DFT results

| Compound | Symmetry | System | Theory | Remark | Result |
|---|---|---|---|---|---|
| Ba-Li-In compound Ba2Li6In | P-3m1 | uniaxial [0001] strain of +3%, laterally clamped | DFT (LDA) | doubtful: the k-mesh, or the interpolation on it, may be too coarse | density of states within about 0.2 eV of the Fermi level 0.606 states/eV per atom; energy relative to the unstrained cell 1.571 meV/atom; uniaxial stress, positive in tension 0.741 GPa |
| CeLi2Zn3 | P6/mmm | - | MS1 | - | density of states within about 0.2 eV of the Fermi level 0.665 states/eV per atom; spin polarisation near the Fermi level 20.63 %; largest spin moment on one atom 0.889 μB |
| YScTi2V2Ir4 | C222 | -4.5% biaxial strain in the (001) plane | r2SCAN+SOC | - | density of states within about 0.2 eV of the Fermi level 0.576 states/eV per atom |
| barium indium arsenide (BaIn4As2) | C2/m | - | SG4 | - | density of states within about 0.2 eV of the Fermi level 0.416 states/eV per atom |
| Hf-Pt compound Hf3Pt | Pm-3n | - | r2SCAN+rVV10 | - | density of states within about 0.2 eV of the Fermi level 1.056 states/eV per atom |
| cobalt gallium germanide (Co4Ga3Ge) | R-3m | using the Co4Ga3Sn cell parameters | DFT-PBEsol | - | density of states within about 0.2 eV of the Fermi level 0.533 states/eV per atom; spin polarisation near the Fermi level 43.27 %; shear modulus (Hill average) 54.26 GPa; Young's modulus (Hill average) 143.8 GPa; elastic constant C11 227.2 GPa; elastic constant C12 105.9 GPa |
| Pt-Ni-Pb compound Pt2Ni3Pb4 | P3m1 | - | AM05 | - | density of states within about 0.2 eV of the Fermi level 0.548 states/eV per atom |
| silver oxide (Ag2O) | R-3m | +2.4% (0001) biaxial strain | r2SCAN+rVV10 | - | density of states within about 0.2 eV of the Fermi level 0.618 states/eV per atom |
| LuPt2Al2 | P4/nmm | - | DFT (LDA) | - | density of states within about 0.2 eV of the Fermi level 0.474 states/eV per atom |
| yttrium indium oxide (Y6In2O) | Fm-3m | - | DFT (r2SCAN) | - | density of states within about 0.2 eV of the Fermi level 0.929 states/eV per atom; shear modulus (Hill average) 34.38 GPa; Young's modulus (Hill average) 87.61 GPa; elastic constant C11 100.0 GPa; elastic constant C12 47.02 GPa; elastic constant C44 40.90 GPa |
| ZrTiSSe3 | Pm | - | OFR2 | - | density of states within about 0.2 eV of the Fermi level 0.077 states/eV per atom |
| CrB-type NbB | Cmcm | +2% (010) biaxial strain | DFT-PBEsol | - | density of states within about 0.2 eV of the Fermi level 0.234 states/eV per atom; mean Fermi velocity 5.676 10⁵ m/s; energy relative to the unstrained cell 16.99 meV/atom; mean in-plane stress, positive in tension 11.95 GPa |
| europium cobalt phosphide (EuCo4P3) | P4/mmm | - | DFT (r2SCAN) | - | density of states within about 0.2 eV of the Fermi level 0.474 states/eV per atom; spin polarisation near the Fermi level 19.04 %; largest spin moment on one atom 6.785 μB |
| CaRhFeGe2 | I-4m2 | - | DFT (r2SCAN) | - | density of states within about 0.2 eV of the Fermi level 0.643 states/eV per atom; spin polarisation near the Fermi level -20.73 %; largest spin moment on one atom 2.702 μB |
| Co8Ni | I4/mmm | - | r2SCAN+rVV10 | - | density of states within about 0.2 eV of the Fermi level 0.774 states/eV per atom; spin polarisation near the Fermi level -68.48 %; largest spin moment on one atom 1.928 μB |
| fcc Cu | - | uniaxial [001] strain of +3%, laterally clamped | DFT-PBEsol | - | density of states within about 0.2 eV of the Fermi level 0.304 states/eV per atom; mean Fermi velocity 10.83 10⁵ m/s; energy relative to the unstrained cell 6.162 meV/atom; uniaxial stress, positive in tension 5.729 GPa |
| chromium platinum phosphide (CrPt6P) | P4/mmm | - | DFT-PBEsol | - | density of states within about 0.2 eV of the Fermi level 1.151 states/eV per atom; spin polarisation near the Fermi level 37.16 %; largest spin moment on one atom 2.902 μB; magnetocrystalline anisotropy (positive for an easy axis) 0.647 meV/atom; magnetocrystalline anisotropy per volume (positive for an easy axis) 7.107 MJ/m³; orbital moment of the most magnetic element 0.150 μB |
| Cu-Ni compound Cu3Ni2 | P-3m1 | - | DFT (LDA) | - | density of states within about 0.2 eV of the Fermi level 1.163 states/eV per atom |
| nickel telluride (NiTe) | I4/m | - | DFT-PBEsol | - | density of states within about 0.2 eV of the Fermi level 0.694 states/eV per atom; shear modulus (Hill average) 25.33 GPa; Young's modulus (Hill average) 69.35 GPa; elastic constant C11 99.21 GPa; elastic constant C12 80.80 GPa; elastic constant C13 67.59 GPa |
| platinum copper phosphide (Pt5CuP) | P4/mmm | +0.75% (001) biaxial strain | DFT-PBEsol | - | density of states within about 0.2 eV of the Fermi level 0.798 states/eV per atom; energy relative to the unstrained cell 1.758 meV/atom; mean in-plane stress, positive in tension 2.449 GPa |
| titanium platinum silicide (TiPt2Si6) | P-3m1 | - | hybrid DFT (HSE06) | - | density of states within about 0.2 eV of the Fermi level 0.300 states/eV per atom |
| W-Co-Ni compound WCo2Ni | P4/mmm | uniaxially strained by -1.2% along [001] | BLYP | doubtful: the average over energy may be far from the value at the Fermi level itself, and can even change the other way | density of states within about 0.2 eV of the Fermi level 0.520 states/eV per atom |
| Mo-Cr compound Mo5Cr | C2/m | - | MS0 | - | density of states within about 0.2 eV of the Fermi level 0.568 states/eV per atom |
| Hf-Nb-Al compound Hf2NbAl | Cmcm | uniaxially strained by -2% along [001] | r2SCAN+SOC | - | density of states within about 0.2 eV of the Fermi level 0.774 states/eV per atom |
| Ta-Co compound Ta2Co | I4/mcm | uniaxially strained by -3% along [110] | DFT-PBEsol | doubtful: the average over energy may be far from the value at the Fermi level itself, and can even change the other way | density of states within about 0.2 eV of the Fermi level 0.808 states/eV per atom |
| niobium selenide (Nb2Se3) | P21/m | strained +1.5% in shear between [001] and [010] | DFT (r2SCAN) | - | density of states within about 0.2 eV of the Fermi level 0.461 states/eV per atom; energy relative to the unstrained cell 0.669 meV/atom; shear stress 0.691 GPa |
| Ni-Au-Ag-Pb compound Ni2AuAgPb4 | P2/m | - | DFT (LDA) | doubtful | density of states within about 0.2 eV of the Fermi level 0.545 states/eV per atom |
| V-Co compound VCo | Pm-3m | uniaxially strained by +1.5% along [111] | WC | - | density of states within about 0.2 eV of the Fermi level 1.059 states/eV per atom; mean Fermi velocity 2.621 10⁵ m/s; spin polarisation near the Fermi level 69.37 %; largest spin moment on one atom 1.189 μB |
| calcium technetium fluoride (CaTcF6) | P312 | - | DFT-PBEsol | doubtful: the average over energy may be far from the value at the Fermi level itself, and can even change the other way | density of states within about 0.2 eV of the Fermi level 1.998 states/eV per atom |
| epsilon-Fe2N-type W2C | - | - | DFT (LDA) | - | density of states within about 0.2 eV of the Fermi level 0.580 states/eV per atom |
| yttrium rhenium platinum silicide (Y2RePt3Si4) | P-4m2 | +4.5% (001) biaxial strain | hybrid DFT (HSE06) | - | density of states within about 0.2 eV of the Fermi level 0.310 states/eV per atom; energy relative to the unstrained cell 54.40 meV/atom; mean in-plane stress, positive in tension 11.07 GPa |
| Mo3W3Si2 | R32 | +2% biaxial strain in the (0001) plane, other dimensions held | HSEsol+SOC | - | density of states within about 0.2 eV of the Fermi level 0.346 states/eV per atom; energy relative to the unstrained cell 23.63 meV/atom; mean in-plane stress, positive in tension 12.58 GPa |